We ran r2SCAN on RhRbSe₂ in R3m and found that its hole mass (harmonic mean over directions) is 1.324 m_e. When Rb2PdSe2 in Immm is calculated with r2SCAN+rVV10, the calculated smallest direct gap is 1.581 eV. When NbHfP₂ in R3m is calculated with PBEsol+DMFT, the largest lasting moment of a d shell in the paramagnet is 0.091 μB, the largest instantaneous moment of a d shell is 1.728 μB and the mass enhancement of the quasiparticles is 1.047. When Al₅CoTaTi in P4/mmm (at the lattice parameters of TiTaNbAl₅) is calculated with r2SCAN+rVV10, the density of states within about 0.2 eV of the Fermi level is 0.483 states/eV per atom, the spin polarisation near the Fermi level is -12.33 % and the largest spin moment on one atom is 2.127 μB. We ran r2SCAN on RbK₅Te₂F₂ in I4/mmm and found that its volume is 30 Å³/atom. We ran EAM (force field) on Ni₂CoFe₃ in P4/mmm and found that its shear modulus (Hill average) is 48.64 GPa, its Young's modulus (Hill average) is 130.8 GPa, its elastic constant C11 is 254.6 GPa, its elastic constant C12 is 37.82 GPa, its elastic constant C13 is 126.5 GPa and its elastic constant C33 is 169.1 GPa. We ran PBEsol on NiRuLaCa in Amm2 and found that its volume is 22 Å³/atom. When RhSi₂ in Fm-3m is calculated with WC, the density of states within about 0.2 eV of the Fermi level is 0.321 states/eV per atom and the mean Fermi velocity is 8.402 10⁵ m/s. We ran TM on BiNiIn in F-43m (at the lattice parameters of InNiSb) and found that its calculated band gap is 0.0 eV. We ran r2SCAN on SnGe₃STe₃ in Pm (remark: without LO-TO splitting) and found that its top optical phonon is 223 cm-1. We ran OFR2 on SnNi in P6₃/mmc and found that its density of states within about 0.2 eV of the Fermi level is 0.513 states/eV per atom and its mean Fermi velocity is 7.099 10⁵ m/s. When TiVC in I41md is calculated with HSE06, the calculated band gap is 0.0 eV. We ran r2SCAN on ZnSc₂Mg in P4mm and found that its phonon-limited resistivity at 300 K is 43 μΩ cm. We ran r2SCAN+D3(BJ) on Si₃GeTe₄I₄ in P1 (-2.25% (010) biaxial strain) and found that its lattice constant a is 7.624 Å, its lattice constant b is 7.897 Å, its lattice constant c is 7.859 Å, its density is 4.701 g/cm³, its mean distance to the nearest neighbour is 2.445 Å and its shortest distance from I to its first shell of neighbours is 2.430 Å. When TiZrTe₄ in C2/m (-1.2% uniaxial deformation along [100]) is calculated with HSE06+D3(BJ), the calculated band gap is 0.0 eV. When In3Al2P3As2 in R3m is calculated with HSE06, the lowest optical phonon at the zone centre (negative if imaginary) is 40.57 cm⁻¹.